According to GW (G₀W₀@PBE), tetragonal GeO4Sn in #88 has a calculated smallest direct gap of 2.439 eV.

At the HSE06@PBE level, Sn2Ge2SeTe3 in Pm shows a calculated smallest direct gap of 0.742 eV.

At the r²SCAN+rVV10 level, monoclinic S3Se5W4 in #6 (sheared by +1.2% between the [010] and [001] axes) shows a calculated smallest direct gap of 1.301 eV.

According to PBE, Si3Ge3N8 in Pm (+1.2% biaxial strain in the (001) plane) has a calculated smallest direct gap of 3.033 eV.

Measurements on Se (β, P21/c) find a band gap of 1.74 eV. At the HSE06@PBE level, Se in P3221 shows a calculated smallest direct gap of 1.893 eV.

At the PBEsol level, rhombohedral C3Si in #160 (under biaxial strain of +1.5% in the (0001) plane) shows a calculated smallest direct gap of 3.029 eV.

According to LDA, tetragonal MoO12W3 in #107 (ε_[110] = -2.4%, uniaxial) has a calculated smallest direct gap of 0.151 eV.

At the PBE level, YInAlN3 in I4mm (at 10 GPa) shows a calculated smallest direct gap of 0.998 eV.

At the PBE+D3(BJ) level, hexagonal Mo2SSe3 in #187 shows a calculated smallest direct gap of 0.922 eV.

At the HSE06@PBE level, rhombohedral PbS2Zn in #160 shows a calculated smallest direct gap of 2.306 eV.

According to LAK, Mg4TeO7 in F-43m (-3.6% biaxial strain in the (001) plane) has a calculated smallest direct gap of 1.680 eV.

At the PBE0@PBE level, orthorhombic GeO3Sn in #38 shows a calculated smallest direct gap of 4.298 eV.